ordered TiTa0.5Nb0.5Te [P4mm] by MACE-MPA-0 (machine-learned potential) (remark: doubtful: it includes the strain energy of another functional's geometry) => energy of mixing from TiNbTe and TiTaTe in the P4/nmm structure -3.293 meV/atom